| crystal | space group | system | theory | calculated energy band gap [eV] |
|---|---|---|---|---|
| Co2Ag3Ru3 | #38 | - | HSE06 | 0.0 |
| Cd2SnGeP4 | Aem2 | - | HSE06 | 0.9 |
| PdS2Br6 | #2 | - | HSE06 | 2.2 |
| WAs2 | #36 | -1.5% uniaxial strain along [001], other dimensions held | GGA-PBEsol | 0.0 |
| LaSc3As4Se4 | #6 | +2.25% biaxial strain in the (010) plane, other dimensions held | evGW0@r²SCAN | 0.5 |
| Li2AgAsSeS3 | #8 | +1.2% biaxial strain in the (100) plane | r²SCAN | 1.6 |
| Cu4Ag2PdIn3Sn2 | #6 | +3% uniaxial strain along [001], other dimensions held | HSE12s | 0.0 |
| Mg2Hg4SSe5 | P3m1 | - | GGA-PBEsol | 0.0 |
| Ga5AlN4As2 | #8 | - | HSE06 | 0.0 |
| Zn8SSe2Te5 | #25 | - | HSE06 | 1.7 |
| C6H8N2O2Se | #14 | on the lattice of C6H8N2O2S | HISS | 4.1 |
| Li6PO5I | #216 | +3% biaxial strain in the (001) plane | GW (G0W0@HSE06) | 8.1 |